Computed values

kotulskite (palladium monotelluride) (P6$_3$/mmc, no. 194) | r2SCAN | unscreened plasma frequency 5.38 eV | √⟨v_F²⟩ 6.17 ×10⁵ m/s | ρλ 11.8 ×10⁻¹⁶ Ω m² | smallest principal plasma frequency 4.94 eV | highest plasma frequency ω$_p$ in any direction 6.17 eV | figure of merit ρλ along the optimal transport axis 8.51 ×10⁻¹⁶ Ω m²
YZr$_3$Al$_8$ (R3m, no. 160) | r2SCAN | mean Bader basin volume V$_{Bader}$ of Y 15.9 Å^3 | mean Bader basin volume V$_{Bader}$ of Zr 18.0 Å^3 | mean Bader basin volume V$_{Bader}$ of Al 18.6 Å^3
ordered Ba$_{0.75}$Ca$_{0.25}$Mg$_2$ (R3m, no. 160) | r2SCAN | L* value 84 | CIELAB red-green coordinate a* 7 | CIELAB yellow-blue coordinate b* 9 | CIELAB chroma 11
Nb3CoAl2C (Fd-3m) | r2SCAN | formation energy -0.6 eV/atom
KNiVO$_4$·H$_2$O (Pmn2$_1$, no. 31) | r²SCAN+U | splitting between the top valence band and the next same-spin band 0.15 eV
LaPt (Pnma, no. 62) | r2SCAN | mean ε2 over 800–2500 nm (interband only, no Drude term) 32
CsSr$_2$YBr$_8$ (P2/m, no. 10) | r²SCAN+rVV10 | VB1–VB2 splitting 0.58 eV
V8Ga2P (C2/m) | r2SCAN | net spin moment 0.0 μB/atom
Ba$_2$InSb$_2$ (Cmc2$_1$, no. 36) | r²SCAN+rVV10 | energy width ΔE of the hyperbolic window 0.24 eV | mean ε2 over 800–2500 nm (interband only, no Drude term) 6.0
ordered Ag$_3$In$_{0.25}$Al$_{0.75}$ (P4/mmm, no. 123) | r2SCAN | unscreened plasma frequency 7.80 eV | √⟨v_F²⟩ 12.0 ×10⁵ m/s | ρλ 10.1 ×10⁻¹⁶ Ω m² | smallest principal plasma frequency 7.71 eV | highest plasma frequency ω$_p$ in any direction 7.85 eV | figure of merit ρλ along the optimal transport axis 9.91 ×10⁻¹⁶ Ω m²
Pd2CuSn (Pmma) | r2SCAN (remark: metallic, and in good metals electrons carry most of the heat) | Pugh's ductility index (B/G) 4.79 | longitudinal elastic wave velocity (v$_l$) 4.29 km s⁻¹ | transverse elastic wave velocity v$_t$ 1.73 km s⁻¹ | mean acoustic wave velocity 1.96 km s⁻¹ | θ$_D$ 235 K | κ$_L$,min 0.70 W/m-K
BaAu9Sb2 (R-3m) | r2SCAN | Sb quadrupolar coupling constant C$_Q$ (absolute value) 103 MHz | highest NQR transition frequency for Sb 30.9 MHz